DFT results

r²SCAN+U predicts that orthorhombic CoCs₂O₃ (space group I2₁2₁2₁, No. 24) has a magnetic moment per atom of 0.00 μ_B/atom.

HSE06 gives tetragonal TaAg₂NaTe₄ (space group P4̄2m, No. 111) a calculated Eg (direct) of 1.86 eV.

r²SCAN gives tetragonal BeMgO₂ (space group P4̄m2, No. 115) a magnetic moment per atom of 0.00 μ_B/atom.

HSEsol gives tetragonal InBaNaAs₂ (space group I4̄m2, No. 119) a calculated VBM–CBM gap of 0.21 eV.